DFT results

With HSE06, we obtain for Cu(Al) in tetragonal InAlP₂ (P-4m2) (with the pure elements as reservoirs) (remark: not converged with the cell's size; not checked against measurements) a ΔEf(q = 0) with the Fermi energy at the VBM of 3.25 eV.